First-principles data

r²SCAN run on tetragonal Ta2Se in #129, Zr_{Ta} (14-fold site), sublattice concentration 1/16 (remark: doubtful: it includes the strain energy of another functional's geometry) finished: substitutional energy = 0.13 eV
r2SCAN+SOC run on ScAu2Si in Cmcm (remark: doubtful: it includes the strain energy of another functional's geometry) finished: ΔHf = -0.64 eV per atom
MVS run on rhombohedral CoCl3 in #148, nanosheet, number of layers: 2 finished: calculated min. direct gap = 1.598 eV
HSE run on tetragonal In2ZnPd2 (100) in #127, 3.4 Å slab finished: calculated bandgap = 0.00 eV
HSE run on Zn2ZrGe2 in Cmcm finished: electronic density of states near the Fermi level (within about 0.2 eV) = 0.249 states/eV per atom
MS1 run on Li2IrCl6 in R-3 finished: electronic density of states near the Fermi level (within about 0.4 eV) = 0.542 states/eV per atom, spin polarization near the Fermi level = -44.37 %, highest spin magnetic moment among all atomic sites = 0.611 Bohr magnetons
GGA-PBEsol run on Sr3PdCu in P21/m, (010) surface, 8.3 Å film finished: electronic density of states near the Fermi level (within about 0.2 eV) = 0.657 states/eV per atom
HSE run on NbFe3Ga2 in P-3m1, (10-10) surface, 7.1 Å film finished: electronic density of states near the Fermi level (within about 0.2 eV) = 0.314 states/eV per atom, spin polarization near the Fermi level = 19.27 %, highest spin magnetic moment among all atomic sites = 2.913 Bohr magnetons
rev-vdW-DF2 run on tetragonal Ag2Au2Sr in #139 finished: electronic density of states near the Fermi level (within about 0.4 eV) = 0.340 states/eV per atom
HSE run on orthorhombic MgTeMoO6 in #18, nanosheet, 1 layer thick finished: ionization potential (IP) = 8.79 eV
GGA-PBEsol run on tetragonal RuMo2Ti2 in #139 finished: lowest q = 0 optical phonon frequency ν_opt (minus sign if imaginary) = 126.4 cm⁻¹
r²SCAN run on triclinic Cd15Mg6Sb2Te19 in #1, well-separated dopants finished: calculated max. energy gap near EF = 1.230 eV, calculated gap between the highest occupied and lowest unoccupied levels = 0.000 eV
PET-MAD-S 1.6 (machine-learned potential) run on tetragonal Pd6LaTe2 in #107 finished: B0 = 86 GPa
r²SCAN run on monoclinic VLiSi2O6 in #15 finished: highest spin magnetic moment among all atomic sites = 1.632 Bohr magnetons
BEEF-vdW run on rhombohedral Bi4Ga3AlCd4Te4 in #160 (remark: doubtful: it includes the strain energy of another functional's geometry) finished: ΔHf = -0.18 eV per atom
DFT-LDA run on monoclinic Zr2Y4As5P in #8 (remark: doubtful: it includes the strain energy of another functional's geometry) finished: ΔHf = -1.53 eV per atom
r²SCAN run on hexagonal Al3RhSc3Si2 in #189, Cd_{Al}, sublattice concentration 1/9 finished: electronic density of states near the Fermi level (within about 0.4 eV) = 0.309 states/eV per atom
r²SCAN run on W2CoPt4Cu in Pmmm, Cd substituting for Cu, 1 in 4 finished: length of lattice vector a = 3.857 Å, unit cell dimension b = 3.865 Å, unit-cell parameter c = 7.862 Å, average nearest-neighbor distance at the 12-coordinate dopant site = 2.825 Å, lattice volume change on a per-atom basis = 1.577 %
r²SCAN run on monoclinic In2CuAgSe2Te2 in #5, neutral V_{Te}, supercell size: 32 atoms finished: average displacement of first-nearest-neighbor atoms away from the defect site = -0.381 Å, maximum host-atom displacement Δr_max = 1.197 Å
HSE run on tetragonal Fe2ThGe2 (101) in #139, 7.5 Å slab (remark: doubtful: the cells may differ in a second way, such as a distortion that only some of them made, so their differences needn't come from the stated change) finished: electronic density of states near the Fermi level (within about 0.2 eV) = 0.418 states/eV per atom
HSE run on tetragonal In8As7Sb in #115, Si_{In} (next to 3 As and 1 Sb), sublattice concentration 1/16 finished: substitutional energy = 1.53 eV
r²SCAN run on tetragonal Zn2Pt9Hf in #123, neutral B_{i}, supercell size: 24 atoms finished: electronic density of states near the Fermi level (within about 0.4 eV) = 0.502 states/eV per atom
SG4 run on Ge4SSe2Te, Sb substituting for Se (site 1 of 2) in a sheet, 1 in 8 (remark: doubtful) finished: work function = 4.18 eV
r2SCAN-L run on hexagonal Sc3C2Sb in #194, neutral Sc_{Sb}, supercell size: 36 atoms finished: electronic density of states near the Fermi level (within about 0.4 eV) = 0.532 states/eV per atom
GGA-PBEsol run on tetragonal Al2PdPtCa in #129, neutral Pt_{Al} (4-fold site), 30-atom simulation cell, with respect to the elemental phases finished: defect formation energy = 0.93 eV
r²SCAN run on triclinic W3HfC4 in #2, Nb_{W} (site 2 of 2), sublattice concentration 1/12 (remark: doubtful: the cells may differ in a second way, such as a distortion that only some of them made, so their differences needn't come from the stated change) finished: electronic density of states near the Fermi level (within about 0.4 eV) = 0.285 states/eV per atom
r²SCAN run on tetragonal CuNiRu2 (110) in #123, 7.2 Å slab finished: calculated bandgap = 0.00 eV
PET-OMat-S+D3(BJ) (machine-learned potential) run on monoclinic Zn2Cd2Se3Te in #6 finished: B0 = 51 GPa
GGA-PBEsol run on MgCdHgS3 in Imm2, (010) surface, 6.2 Å film finished: surface energy σ = 0.46 J/m2
GGA-PBEsol run on cubic Co2La in #227, Al_{Co}, sublattice concentration 1/16 finished: highest spin magnetic moment among all atomic sites = 0.529 Bohr magnetons
GGA-PBEsol run on tetragonal Ru4CaGe6 in #121 (remark: without LO-TO splitting) finished: highest Γ-point phonon frequency = 320 cm⁻¹
HSE run on monoclinic Ti2Zr2Hf3N7 (100) in #12, 9.8 Å slab finished: work function = 2.60 eV